1. MnPtNiGa in #216, at 8 GPa: GGA-PBEsol density of states within about 0.2 eV of the Fermi energy 0.607 states/eV per atom, Fermi velocity averaged over the Fermi surface 4.653 10⁵ m/s, degree of spin polarisation around EF -28.83 %, maximum local spin moment 3.437 μ_B
2. ZnAl2SnN4 in #6, -1% biaxial strain in the (001) plane: GGA-PBEsol E_strained − E_unstrained 2.826 meV/atom, half-trace of the in-plane stress tensor (compression negative) -3.443 GPa
3. Ag5Se2Cl in #12, +1.6% biaxial strain in the (001) plane: r²SCAN effective mass of electrons 0.23 m_e
4. NiTa2Cl12 in #2, -3.6% uniaxial strain along [100]: rVV10 magnetic moment per atom 0.13 μB/atom
5. GaBN2 in #115, +2% uniaxial strain along [110]: HSE average Poisson strain -0.550 %
6. Ba2GeO2S2 in #11: MACE-MPA-0 (machine-learned potential) (remark: without LO-TO splitting) ω_max(Γ) 663 cm⁻¹
7. RbKZnSe in #216: MS-B86bl V/N 35.4 Å³ per atom
8. Cd6S2Se3Te in #6, +1.6% uniaxial strain along [001], other dimensions held: GGA-PBEsol E_strained − E_unstrained 1.489 meV/atom, longitudinal stress in uniaxial tension (+) or compression (−) 1.307 GPa
9. Rb2CaSe2O8 in #166, -2.25% biaxial strain in the (0001) plane: HSE effective mass of electrons 0.48 m_e
10. Hf2Ir2Co2ZnIn in #115: r²SCAN E_f -0.57 eV atom⁻¹
11. HfZrTi2Se8, nanosheet: HSE computed bandgap 0.62 eV
12. MgMn2Hg2Te5 in #8, spins alternating (010) planes: GGA-PBEsol V/N 32.1 Å³ per atom
13. CsNa2P in Pmmn: r²SCAN E_f -0.41 eV atom⁻¹
14. HfZrTiTe6 in #8: v2-sregTM computed bandgap 0.00 eV
15. NaLiGeTeO6 in R3, -1% biaxial strain in the (0001) plane: PET-MAD-S 1.6 (machine-learned potential) E_strained − E_unstrained 2.522 meV/atom, half-trace of the in-plane stress tensor (compression negative) -3.546 GPa
16. t-zirconia, +2.25% shear strain between [001] and [110]: GLLB-SC effective mass of electrons 1.04 m_e